At the DFT-r2SCAN level, the (001) surface of AgAs2 (space group P21/c) (3.9 Å film) shows an average distance from each atom to its closest neighbor of 2.433 Å, a distance between the top and bottom atomic planes of the slab of 2.192 Å and a shortest interatomic distance of 2.363 Å.
At the DFT-r2SCAN level, the Mg2Pd5Al(100) surface (space group Pbam) (film thickness 13.5 Å) shows an average distance from each atom to its closest neighbor of 2.576 Å, a distance between the top and bottom atomic planes of the slab of 12.56 Å and a shortest interatomic distance of 2.493 Å.